Compound & Case & Method & Mean static k value at fixed strain & Smallest eigenvalue of the static εr tensor at zero strain change & ε2^S (static, ε1^S ≤ ε2^S ≤ ε3^S, principal values) & Greatest principal value of the static relative permittivity tensor at zero strain change \\
\hline
monoclinic (P21/c) HfO2 with Ho on 12.5% of the cation sites and compensating vacancies on 3.12% of the O sites & stress-free, one quasi-random Hf28Ho4O62 cell & LDA & 17.2 & 14.8 & 17.5 & 19.2 \\